DFT results

HSE06 gives the complex formed by a carbon-on-nitrogen substitution and a carbon-on-nitrogen substitution (C_N–C_N) in AlN (charge -1, spin 1/2, about Cs symmetry, nucleus: Al with 1 C at 1.91 Å and 3 N at 1.91 to 1.93 Å, 1.91 Å from the atom with the most spin) (remark: the isotropic part lacks core polarization) an isotropic ²⁷Al HFCC of 9.98 MHz and a ²⁷Al anisotropic hyperfine constant b (A∥ = a + 2b) of 1.96 MHz.